First-principles data

Crystal; Symmetry; Case; Functional; Result
IrAsTe; -; (010) slab, about 12 Å thick, with Se for the outermost Te; HISS; electron affinity 4.30 eV
MgIn2VO6; R3, No. 146; neutral missing magnesium atom (Va_Mg), 40-atom cell; DFT-HSE06; "net spin moment of the cell 2 μB; largest spin moment on one atom 0.728 μB"
Zn6SeTe5; Cm, No. 8; -; DFT-r2SCAN; "lattice constant a 15.85 Å; lattice constant b 4.267 Å; lattice constant c 10.18 Å"
YAuSi; P-6m2; (11-20) surface, 4.3 Å film; DFT-HSE06; computed band gap 0.00 eV